## O vacancy with 2 N replacing 2 neighboring O near the a-SiO2/a-InGaZnO4 interface (model 2), distance from interface 1 into the amorphous InGaZnO4: 3.2 Å
HSE06 results
remark: one site in one model; a metastable level; the glass itself may hold the carrier; involves a charge at which two N have bonded as N2 or its anion; a nearby site is lower; a lower state of another sort isn't counted; the defect moves or rebonds away from this site; includes a wider rearrangement of the stack; an unsure charge correction; this method missed its lab check
defect level (+5/+4) above E_V of a-InGaZnO4: 2.27 eV

## low-k organosilicate glass (SiCOH) with a 1:3 CH3:Si ratio (Si30C10O55H30 supercell), reaction Si-O + HBr → Si-Br + H-O of one molecule with one Si-O bond, one representative site, d(Si–O) = 1.61 Å, ∠Si–O–Si = 138°, attacked Si bound to 4 O, leaving O to 2 Si
r2SCAN+rVV10 results
remark: barely checked against measurements; the glass is a bond-switching model; probably about 0.2 eV too low, to judge by coupled cluster on molecules
E_TS (vs. free gas + empty glass): 1.64 eV
activation energy E_a from the lowest-energy pre-reaction state at the bond: 2.09 eV

## bilayer of GaSe-type Ga2SSe (Se-Ga-Ga-S from the bottom) on PtSe2 in AbC AccA stacking, stacking notation starts at the bottom, capitals mark anions, common in-plane lattice imposed on the layers
HSE06-D3(BJ) on r2SCAN+rVV10 geometries results
remark: not checked against measurements; rough at this method's coarser settings
change in electrostatic potential from the bottom vacuum to the top vacuum: -46.0 mV

## α-Al2O3 (R-3c, No. 167), Al-site Mo, charge 0, spin 3/2, about C3 symmetry, nucleus: Al with 6 O at 1.84 to 2.02 Å, 2.7 Å from the atom with the most spin
PBEsol on HSE06 geometries results
remark: the isotropic part lacks core polarization
²⁷Al Fermi contact coupling A_iso: -1.00 MHz
²⁷Al anisotropic hyperfine constant b (A∥ = a + 2b): 0.74 MHz

## adsorbed Hf monomer at a type-B step (triangular microfacet) on Rh(111)
transition-state theory on r2SCAN+rVV10 with PBEsol's prefactor results
remark: this method missed its lab check on barriers; the slab's magnetism may be an artefact
ledge-diffusion hop rate per path along the step bottom at 25 °C: 160000 s⁻¹
ledge-diffusion hop rate per path along the step bottom at 100 °C: 3.9e+06 s⁻¹
ledge-diffusion hop rate per path along the step bottom at 250 °C: 1.5e+08 s⁻¹
ledge-diffusion hop rate per path along the step bottom at 400 °C: 1.1e+09 s⁻¹

## Ni2Al3 (P-3m1), interstitial I, most stable site, I takes a site of Al and pushes that atom out, I next to 6 Ni and 6 Al, host Al displaced off the lattice sites, I taken from HI with release of H2
r2SCAN results
remark: not checked against measurements; the lowest interstitial has a host atom off its site, which may take a high barrier to reach; in the undisturbed crystal it would dissolve less, bind to vacancies much more strongly and perhaps move faster
dissolution energy neglecting zero-point vibrations: 4.51 eV
E_sol (with ZPE): 4.53 eV

## TaC (Fm-3m, No. 225), Ir in an interstitial position
PBEsol on r2SCAN geometries results
remark: not checked against measurements; it pushes an atom of C off its site
solution energy of Ir relative to bulk Ir: 9.22 eV

## BN (F-43m, No. 216), knocked-on boron atom, 4 N nearest neighbours, 184-atom supercell at 0 K, initial velocity ~3° from [100] and 53° from the vector to one of those neighbours, aimed to pass 0.2 Å from the B atom 3.6 Å ahead
r2SCAN molecular dynamics results
maximum displacement of the primary knock-on atom after a recoil of 11.9 eV: 1.56 Å
maximum displacement of the primary knock-on atom after a recoil of 14.3 eV: 1.88 Å
maximum displacement of the primary knock-on atom after a recoil of 17.2 eV: 2.10 Å
maximum displacement of the primary knock-on atom after a recoil of 20.6 eV: 2.30 Å
maximum displacement of the primary knock-on atom after a recoil of 24.8 eV: 2.49 Å
maximum displacement of the primary knock-on atom after a recoil of 29.7 eV: 2.66 Å

## hydrogen–oxygen-vacancy complex in the vicinity of the Si(001)–Si4O5N2 interface, distance from interface 1 into the amorphous Si4O5N2: 4.7 Å
TASK results
remark: one site in one model; the same calculation in HSE06 missed its lab check
(+1/0) charge transition level above the Si VBM: 0.21 eV

## α-cristobalite SiO2 (101) with a trimethylsiloxy grafting density of 2.4 nm⁻² and a surface OH density of 2.4 nm⁻², surface Si atom (bonded to O and 2 C, and to Si of the adsorbate; 1.4 Å below the adsorbate-free surface's top heavy atom) beside reacted SiH2 (turned into CH5Si (with CH3 from the slab, on Si)), surface coverage 0.61 nm⁻²
r2SCAN+rVV10 results
remark: one of several forms of this termination; other products may be lower
Si-O bond distance: 1.67 Å
shortest Si–C bond: 1.86 Å
longest Si–C bond length: 1.87 Å
Si–Si bond distance to the adsorbed species: 2.36 Å

## transition state in the aqueous oxidation of the Si-Si bond of Si(SiH3)3-SiH3 (a cluster model of silicon) by H2SO5, 3 further explicit waters, etchant at 1 mol/L, its parts already together, one-step oxidation; at this point: 2 Si-O bonds form, Si-Si breaks, O-O breaks and 2 H transfers
ωB97M-V/SMD//B3LYP-D4 results
Wiberg index of the scissile Si–Si bond to the leaving group: 0.75
IAO atomic charge at the Si centre: -0.20 e
partial charge on the leaving silicon from intrinsic atomic orbital analysis: 0.62 e
Wiberg bond order (WBO) of the forming silicon–oxygen bond: 0.14

## InN(0001) surface with spectator H adatoms away from the reaction site, reaction GaCl3(g) + NH2* → NH(GaCl2)* + HCl(g) (exchange with a surface group; the two bonds swap partners) at a surface In atom, 0.75 ML H coverage, H on an adjacent In, 1.30 nm² surface cell
HSE06-D3(BJ)//r2SCAN+rVV10 results
remark: not checked against measurements; other bonds change too; the surface rearranged as it relaxed
reaction energy with both reactants and products at infinite separation: -0.38 eV
pre-desorption reaction energy, from separated reactants to adsorbed products: -0.65 eV
product desorption energy: 0.27 eV

## the reaction Ru(cymene)(tmm)* → Ru(CH2C(CH)CH2)(cymene)* + H* on Ru(0001) precovered with 7.5 CO per nm², 1.59 nm² cell, cymene: p-cymene, tmm: trimethylenemethane
rev-vdW-DF2 results
remark: a lower path may have been missed
C-H separation at the saddle point for the dissociating bond: 1.61 Å
magnitude of the TS imaginary frequency with the slab atoms held fixed: 819 1/cm
Q_ads^TS (Bader, net): 0.33 e
change in forward activation energy on including zero-point energy: -0.14 eV

## solid Fe(C14H14O) (C14H14O has SMILES CC(CC([O-])=C1C=CC=C1)c1cc[cH-]c1), molecules packed in space group P212121, Z(primitive) = 4
rev-vdW-DF2 results
remark: this method missed its lab check on differences between like compounds; probably too high, as the crystal has no thermal expansion or disorder
entropy of sublimation at 298 K and 1 bar: 215 J/(mol K)

## cubic Y2O3 (Ia-3, No. 206), pair made of H in an interstitial position and H in an interstitial position, charge 0, C1 symmetry, atom: the defect's H nearest to Y, with 4 Y and 6 O as neighbours
r2SCAN results
remark: the structure may be metastable in r2SCAN
largest wavenumber from the one-atom partial Hessian (rest of the lattice frozen): 1224 1/cm
middle principal Einstein frequency of the atom with the rest of the lattice held fixed: 1129 1/cm
Einstein wavenumber along the softest principal axis (all other atoms fixed): 938 1/cm

## HfO2 (Pca21, No. 29), pair made of a missing O atom and Hf-site Mg, charge +1, spin 1/2, on the O site with 3 Hf at a mean 2.10 Å, about C1 symmetry, nucleus: Hf with 7 O at 2.04 to 2.24 Å, 2.24 Å from the atom with the most spin
DD-PBE0 on HSE06 geometries results
remark: this charge is never the stable one; the electron may be partly the host's own
N↑ − N↓ in the atom's Voronoi cell: -0.011 electrons

## (0001)-oriented wurtzite Al0.67Sc0.33N between shorted (110)-oriented molybdenum electrodes, 8 cation planes thick, ordered alloy with zigzag chains of the rarer cation, bcc Mo strained to fit the film, abrupt single-domain model, with Ru in place of the metal of the electrode's first plane at its top interface, polarized toward the top interface
PBEsol on r2SCAN+rVV10 geometries results
remark: not checked against measurements; an electrode reconstructed
out-of-plane internal field E_int in the film (positive if parallel to the polarization): 1.5 MV/cm

## interstitial F in amorphous In-Ga-Zn oxide (In:Ga:Zn = 4:2:3), at a site where it rests at charge -1 as a fluoride ion, with F bonded to Zn at 2.05 Å, In at 2.19 Å, In at 2.31 Å, Fermi level at the conduction band minimum, against ½F2
HSE06 results
remark: a learned potential made the glass; not checked against measurements; one site in one model; includes a lasting rearrangement of the glass
energy of formation for charge state -1: -3.87 eV

## intergranular diffusion of tin along the Σ3(111)[1-10] symmetrical tilt boundary of bcc molybdenum
PBEsol results
remark: the same calculation in r2SCAN missed its lab check
activation energy for diffusion along [1-10] (including any defect formation energy): 1.85 eV
activation energy for diffusion along [11-2] (including any defect formation energy): 1.85 eV
activation energy in the easiest direction minus the bulk value: -2.14 eV
activation enthalpy of s·δ·D_gb relative to volume diffusion, lowest-energy direction: -3.12 eV

## Si2N2O (Cmc21, No. 36), Si-site Cr, charge +1, spin 1/2, about C1 symmetry, nucleus: Si with 1 O at 1.61 Å and 3 N at 1.71 to 1.76 Å, 3.07 Å from the atom with the most spin
r2SCAN on HSE06 geometries results
remark: the isotropic part lacks core polarization
isotropic part of the ²⁹Si hyperfine tensor: -13.3 MHz
axial component b of the ²⁹Si hyperfine tensor (A∥ = a + 2b): -0.93 MHz

## Ir (Fm-3m, No. 225), tin atoms randomly occupying iridium lattice sites, 5.8 for every 100 atomic sites of the perfect crystal
PBEsol results
Fermi-level DOS per atom: 0.90 states/(eV atom)

## CdTe, Cd-site Sb, overall spin moment 1 μB when the defect charge is +2, 0 μB when it is +1
HISS results
remark: such barriers missed their lab check, and real ones can be far lower
electron capture barrier E_b (classical, CCD, initial charge state q = +2): 1.38 eV
E_b (Marcus), electron capture, q = +2: 1.88 eV
classical barrier for hole capture at charge state +1 (configuration-coordinate diagram): 0.00 eV
ΔE_b for h⁺ capture (Marcus), initial charge state +1: 0.00 eV

## •N≡Si2Ga dangling bond with an added H, near the interface of Si3N4 on polar-face GaN, 1.4 Å into amorphous Si3N4 from interface 1 (Ga face, (0001), of GaN)
HISS results
remark: one site in one model; a lower structure may be missing; not checked against measurements
passivation reaction energy relative to H2 molecules, with the Fermi level at GaN midgap (negative if exothermic): -1.55 eV

## gas-phase dissociative electron attachment e⁻ + Nb(tBu)Cl4 → NbCl4 + tBu⁻
PBE0-D3(BJ)//ωB97X-D3(BJ) results
remark: not checked against measurements
0 K thermochemical threshold energy: 1.34 eV

## reaction SiH2Cl2* → SiH2Cl* + Cl* on Si-terminated CoSi2(111) precovered with 2.7 Me-amd per nm², 1.49 nm² cell, Me-amd: N,N'-dimethylacetamidinate
optB88-vdW//rev-vdW-DF2 results
remark: the same calculation in rev-vdW-DF2 missed its lab check on clean surfaces' barriers; the layer has a lower arrangement that the search missed; the barrier may be too low, as DFT didn't follow the whole path
E_TS − E_IS, with the adsorbed reactant as initial state: 0.20 eV

## amorphous In-Ga-Zn oxide (In:Ga:Zn = 4:1:1), O atom (bonded to 2 In, 1 Ga and 1 Zn; to 2 In and 1 Zn without the defect; 2.53 Å from the defect) at interstitial H (charge -1; as H on metal; nearest metals Zn at 1.6 Å, In at 1.9 Å, Ga at 2.8 Å, In at 2.9 Å and Ga at 3.0 Å)
r2SCAN results
remark: not checked against measurements; a learned potential made the glass; usually not the lowest form at this charge; includes a lasting rearrangement of the glass; without the cell's charged background, about 0.2 eV higher per unit of positive charge; with the core hole its sign may differ
initial-state O 1s core-level binding energy shift relative to the O average in the defect-free film: 0.05 eV
initial-state chemical shift of the O 1s XPS binding energy from the same atom's defect-free value: 0.27 eV

## bixbyite In2O3, pair made of In-site Zn and In-site Sn, charge +1, spin 1/2, on the In site with 6 O at a mean 2.19 Å and the In site with 6 O at a mean 2.19 Å, about C1 symmetry, nucleus: In with 6 O at 2.15 to 2.19 Å, 2.17 Å from the atom with the most spin
HSE06 results
remark: a lower, rearranged state exists; the isotropic part lacks core polarization
Fermi contact hyperfine parameter a of ¹¹⁵In: -119 MHz
¹¹⁵In dipolar hyperfine coupling T (A∥ = A_iso + 2T): -3.30 MHz

## wurtzite BeO, pair made of O-site F and Be-site B, charge 0, C1 symmetry, local vibrational mode: the only one
HSE06 at r2SCAN's lattice results
remark: its lab check passed, but had no case like this; may lie within the host's longitudinal optical band
harmonic frequency ω: 1116 1/cm

## (Ga, V) co-doped rutile TiO2 with 1 Ga and 1 V on Ti sites in 16 formula units, stress-free Cm structure, most stable atomic arrangement found, ideal rutile cell setting (a ≤ b)
PBEsol on r2SCAN+rVV10 geometries results
remark: not checked against measurements
average a-axis dynamical effective charge of titanium: 5.99 e
mean Born effective charge Z*_bb of Ti: 5.99 e
average Born effective charge of Ti along the c axis: 7.37 e
average a-axis dynamical effective charge of vanadium: 6.99 e
mean Born effective charge Z*_bb of V: 6.99 e
average Born effective charge of V along the c axis: 6.41 e

## gas-phase dissociation YCl2(NEt2) → YCl(NEt2) + Cl
CCSD(T)//ωB97X-D3(BJ) results
remark: not checked against measurements
bond cleavage energy at 0 K: 5.38 eV

## amorphous InGaZnO4 with a surface OH density of 6.9 nm⁻², band of the Ga-O stretch of OH bonded to Ga (one mode per cell) at the reacting site before the step O-H* + O-Si(SiCl3)Cl2* → (O)2Si(SiCl3)Cl* + HCl (earlier: Si2Cl6 binds at O-H and loses Cl as HCl; SiCl3 = trichlorosilyl), cell covering 1.2 square nanometres
PBEsol results
remark: not checked against measurements; one small patch, and a learned potential made the glass
IR intensity per cell from the dynamic dipole normal to the surface: 4.8 km/mol

## Co substituting for W at the (114)[1-10] symmetric tilt grain boundary in C11b WSi2, one solute atom per 0.82 nm²
RPBE results
remark: not checked against measurements
segregation energy at the most stable site, relative to a substitutional site in bulk WSi2 (negative = favorable segregation): -1.68 eV